DFT results

At the DFT-PBEsol level, FrSeO₂F (P2₁/m) shows a transverse elastic wave velocity in the polycrystal of 1.085 km/s and an elastic Debye temperature θ_D of 124.7 K.
At the WC level, the (100) LaPd₄Sn₂ surface (P4₂/mnm) (film 12.0 angstroms in thickness) (remark: doubtful: it includes the strain energy of another functional's geometry) shows a surface formation energy of 1.4 J/m².
At the PET-OMAD-S (machine-learned potential) level, the (001) surface of Pd2In (Pnma) (16.5 Å film) shows a surface formation energy of 1.4 J/m².
According to DFT-HSE06, the (110) ordered Si₀.₅Sn₀.₅ surface (P4₃22) (8.5 Å thick hydrogen-passivated film) has a calculated direct band gap of 1.515 eV.
At the DFT-r2SCAN level, Pb substituting for In (12-fold site) in CaZnIn5 (P4/mmm) (1 in 20) shows an electronic DOS in a window of about ±0.4 eV centered on the Fermi energy of 0.378 states/eV per atom.
At the DFT-HSE06 level, substitutional aluminum on the iridium site in Ca₄IrO₆ (R3̄c) (1 in every 4 substituted) (remark: doubtful: the run may have ended in a false, metastable or unconverged electronic or spin state) shows a calculated largest eigenvalue gap in the neighborhood of the Fermi level of 1.900 eV, a calculated E_LUMO − E_HOMO of 0.287 eV and a largest single-site spin moment (m_max) of 0.940 μ_B.
According to r2SCAN+D3(BJ)-ATM+SOC, substitutional phosphorus on the carbon site in WMo₂C₃ (P6̄2m) (1 in every 18 substituted) has an electronic DOS in a window of about ±0.4 eV centered on the Fermi energy of 0.186 states/eV per atom.
At the SOGGA level, Ir₆Cu₆Al₁₁Ga (P1) (mid pair) (remark: doubtful: it includes the strain energy of another functional's geometry) shows an energy change ΔE on forming the pair from isolated defects of -0.176 eV.